First-principles data

clean GaAs(111)A-2×2, reaction As4(g) → As4* (adsorption of a growth species), 1.66 nm² cell by ωB97M-V//r2SCAN+rVV10 (remark: not checked against measurements) -> adsorption energy (negative values indicate binding) -0.72 eV